Task: estimate the HISS result for Ti2Se3 in R-3m (+2% uniaxial strain along [11-20], other dimensions held).
Answer: calculated energy gap 0.00 eV

Q: What does WC give for BaMnAlIn2 in P4/mmm?
A: The calculated energy gap is 0.00 eV.

Task: estimate the MS-B86bl result for RbKZnTe in F-43m.
Answer: calculated energy gap 2.01 eV

Q: What does PBEsol+D3(BJ) give for LiKSO4 in I-4?
A: The calculated energy gap is 5.63 eV.

Task: estimate the evGW0@r²SCAN result for tetragonal AgGaS2 (+0.8% biaxial strain parallel to (100)).
Answer: calculated energy gap 2.39 eV
When unstrained AgGaS2 (chalcopyrite, I-42d) is measured, the band gap is 2.7 eV (298 K).

Q: What does HSE06 give for Sr2LiAgIn4Sn2 in Amm2?
A: The calculated energy gap is 0.00 eV.

Task: estimate the r2SCAN result for Cd1 Te1 in P42/mnm, No. 136.
Answer: calculated energy gap 1.38 eV
When Cd1 Te1 (F-43m) is measured, the band gap is 1.47 eV (direct).

Q: What does GW (G0W0 from PBE) give for Ba1 Ga2 O4 in Pnma, No. 62?
A: The calculated energy gap is 3.67 eV.

Task: estimate the r2SCAN result for Al4 Bi3 N1 in Amm2, No. 38 (P = 4 GPa).
Answer: calculated energy gap 0.00 eV

Task: estimate the r2SCAN result for Bi1 S3 Sb3 Te3 in Imm2, No. 44 (P = 6 GPa).
Answer: calculated energy gap 0.00 eV

Q: What does r2SCAN give for Mo in I4/mmm, No. 139?
A: The calculated energy gap is 0.00 eV.
In experiments on Mo (Im-3m), the band gap is 0 eV (a metal, no gap).

Q: What does SG4 give for In1 Sb1 Se2 in C2/c, No. 15?
A: The calculated energy gap is 0.00 eV.